rev-vdW-DF2 run on Sn3O4 in P21/c finished: electron band mass = 0.58 m0
r2SCAN run on ordered Mg0.4Cd0.4Zn0.2S in Imm2 finished: electron band mass = 0.22 m0
r2SCAN run on Sr2SbNO3 in Cmcm finished: electron band mass = 0.38 m0
r²SCAN+SOC run on Mo3S5Te in Cm finished: electron band mass = 0.62 m0
LDA (VWN) run on ThLi2Br6 in P-31m (remark: doubtful) finished: electron band mass = 6.43 m0
PBEsol+D3(BJ) run on Rb2SnI6 in P21/c (remark: doubtful: it relaxed to a cell whose proportions differ from the given one's by over 8%) finished: electron band mass = 0.22 m0
rev-vdW-DF2 run on LiO2Cl in P42/ncm, 2D sheet, 2-layer slab finished: electron band mass = 0.96 m0
LDA run on InHg2RbTe4 in I222 finished: electron band mass = 0.25 m0
PBEsol run on Sc5AgSe6S2 in R3m finished: electron band mass = 0.58 m0
r2SCAN run on ordered CsPbI0.5Br2.5 in Cm finished: electron band mass = 0.63 m0
PBEsol run on CuY2S2Te2O14 in P-1 (remark: doubtful) finished: electron band mass = 3.89 m0
r²SCAN+rVV10 run on SnAg2Sc2S6 in C2/m finished: electron band mass = 0.56 m0